Calculated properties

an extra Li atom in amorphous Ru80P20 (relaxed from the largest voids, mean over sites) was studied in r2SCAN meta-GGA (remark: a learned potential made the glass), where its Bader charge of Li (at the easiest hop's saddle) equals 0.82 e, its Bader volume of Li (at the easiest hop's saddle) equals 2.6 Å³, its magnetic moment of Li (at the easiest hop's saddle) equals 0 μB and its distance from Li to its nearest atom (at the easiest hop's saddle) equals 2.26 Å.
The B-Li pair (B(Ge)–Li(i)) in diamond-cubic germanium [No. 227] (at the measured lattice, charge 0, atom: Li with 1 B at 2.29 Å and 9 Ge at 2.53 to 2.91 Å, part of the defect) was studied in r2SCAN meta-GGA, where its Bader charge of Li (ground state) equals 0.83 e.
Within r2SCAN meta-GGA, Li on Ta's site in amorphous TaC (mean over sites) (remark: a learned potential made the glass) is found to have a Bader charge of Li of 0.87 e, a Bader volume of Li of 3.2 Å³, a magnetic moment of Li of 0 μB and a distance from Li to its nearest atom of 2.19 Å.
Within r2SCAN meta-GGA, Li diffusion via vacancies in vanadium nitride (VN) [No. 187] (on V's site, paired with a vacancy of V) (remark: a structure wasn't relaxed in its final electronic state) is found to have a Bader charge of Li (at the transition state) of 0.85 e, a magnetic moment of Li (at the transition state) of 0.03 μB, a relaxation volume (at the transition state) of -0.8 Å³, a shortest Li-N distance (at the transition state) of 1.96 Å and a shortest Li-V distance (at the transition state) of 2.31 Å.